1. aluminium nitride, Ge incorporated on the Al sublattice paired with O incorporated on the N sublattice, charge +1, spin 1/2, about Cs symmetry, nucleus: Al with 1 O at 1.84 Å and 3 N at 1.86 to 1.89 Å, 3.3 Å from the atom with the most spin: PBEsol on HSE06 geometries (remark: this charge is never the stable one; the isotropic part lacks core polarization) isotropic component of the aluminum-27 hyperfine interaction -3.61 MHz, ²⁷Al anisotropic hyperfine constant b (A∥ = a + 2b) 0.64 MHz
2. cleavage of the Al–O bond by aqueous H2PO4⁻ in the Al(OH)2(H2O)-OAl(OH)2(H2O) cluster model of Al2O3, extra explicit H2O: 3, etchant: 1 mol/L, path: alternative to lowest found, mechanism: metal binds incoming group first: LC-ωPBE-D3(BJ)/SMD//B3LYP-D4 (remark: this method missed its lab check; the metal has fewer neighbors than in many solids, so may react far more easily than its film; the metal may hold too few waters; ωB97M-V's barriers on metals are below measured ones; forms with a further bridge, which can be much lower, were left out) Gibbs free energy barrier at 25 °C (largest rise from the reactants or any preceding minimum) 32.1 kJ/mol
3. reaction Cu(P(CH3)3)(Cp)* → Cu(P(CH3)3)* + (Cp)* on Al-terminated θ-CuAl2(001) precovered with 3.3 (Cp) per nm², simulation cell of 1.83 nm² in the surface plane: r2SCAN+rVV10//rev-vdW-DF2 (remark: the same calculation in rev-vdW-DF2 missed its lab check on clean surfaces' barriers; the barrier may be far too high, as the path may not begin at the reactant's lowest pose; the surface itself rearranges; the layer rearranges into a higher form than its reference, and a lower one may exist; the search may have missed a lower arrangement of the layer) Ea from the adsorbed reactant 0.30 eV
4. β-Si3N4(10-10) with surface densities of 4.5 nm⁻² for NH2 and 4.5 nm⁻² for NH, band of the rock of CH3 bonded to N (mixed with the antisymmetric N-C stretch of CH3 bonded to N; the 3rd highest in wavenumber of 3 such; 6 modes per cell) at the reacting site after the step N-H* + Hf(NMe2)4 → N-Hf(NMe2)3* + HNMe2, lateral cell size 1.3 nm²: r2SCAN+rVV10 (remark: such values missed their lab check in r2SCAN+rVV10; the product may have lower forms) lower end of the band's harmonic frequency range 1073 cm-1, ω_harm (highest mode of the band) 1106 cm-1
5. TaF5 + In(CH3)3 → Ta(CH3)F4 + In(CH3)2F (gas-phase ligand exchange): PW6B95-D3(BJ)//ωB97X-D3(BJ) (remark: not checked against measurements) singlet TS enthalpy at 298 K with respect to the isolated reactants (step 2 of 2) -61.6 kJ/mol
6. Rh(111) (clean), band of the C-H stretch of CH bonded to two C and Ru (5 modes per cell) at the reacting site after the step RuCp2 → Ru(C5H5)* + C5H5*, lateral cell size 1.0 nm²: rev-vdW-DF2 (remark: such values missed their lab check in r2SCAN+rVV10; the product may have lower forms) mean harmonic wavenumber weighted by IR intensity 3152 cm-1
7. Si–O bond-breaking reaction between H3PO4 and Si(OH)3-OH with participation of H3O⁺ under aqueous conditions, 3 extra explicit H2O, [preassociated etchant] = 1 M, associative mechanism: B3LYP-D4/C-PCM (remark: this method missed its lab check) rise in G at 25 °C evaluated between the same two points as the ωB97M-V barrier 42.8 kJ/mol
8. an extra H atom in amorphous Ti47N33O20, in one cell, at the highest saddle of the easiest endless path, with nearby atoms O 1.24, N 1.37, Ti 2.08, Ti 2.33 Å away: r2SCAN (remark: a learned potential made the glass) lowest (imaginary) vibrational frequency of H in the frozen host, of three modes 1380 cm-1, H local vibrational mode (LVM) frequency (middle of three, fixed host) 1041 cm-1, ν_max of the three H modes (host fixed) 1540 cm-1
9. amorphous 1:2:1 indium-gallium-zinc oxide, O atom (bonded to 1 Ga and 3 Zn at 1.89 to 2.12 Å), quenched sample no. 5, free of defects: r2SCAN with semicore states (remark: such values missed their lab check; a learned potential made the glass) NQCC C_Q for ¹⁷O -3.25 MHz
10. HfSiO4 (space group I41/amd), Al on Si's site next to N on O's site, charge +1, spin 1/2, about C1 symmetry, nucleus: Hf with 7 O at 2.01 to 2.43 Å and 1 N at 2.15 Å, 2.15 Å from the atom with the most spin: r2SCAN on HSE06 geometries (remark: this charge is never the stable one; the isotropic part lacks core polarization) A_iso(¹⁷⁷Hf) -16.3 MHz, ¹⁷⁷Hf dipolar HFC A_dip (A∥ = A_iso + 2A_dip) -0.73 MHz
11. the aqueous cleavage of the Si-N bond of Si(NH2)2-NH in the ring Si(NH2)2NH(SiH2NH)3 (a cluster model of silicon nitride) by H3PO4, 3 further explicit waters, etchant at 1 mol/L, associative path: r2SCAN-D4/SMD//B3LYP-D4 (remark: this method missed its lab check) ΔGRC relative to isolated reactants (T = 25 °C) -22.9 kJ/mol, first transition-state free energy referenced to the reactants at infinite separation (silicon–oxygen bond formation, 25 °C) 13.4 kJ/mol, G(first intermediate, adduct) − G(separated reactants) at 25 °C -36.8 kJ/mol, free energy of the hydrogen-transfer transition state TS2 with respect to the isolated reactants at 25 °C -41.6 kJ/mol, second-intermediate free energy referenced to the free reactants (adduct, 25 °C) -44.3 kJ/mol, free energy at 25 °C of the third activated complex (cleavage of the Si-N bond) with the separated reactants taken as zero -26.6 kJ/mol
12. gas-phase proton-transfer reaction W(NH2)Cl5 + NH3 → W(NH2)2Cl4 + HCl: PW6B95-D3(BJ)//ωB97X-D3(BJ) (remark: the same calculation in ωB97M-V missed its lab check on activation energies) enthalpic barrier at 298 K from infinitely separated reactants along the singlet reaction path 37.1 kJ/mol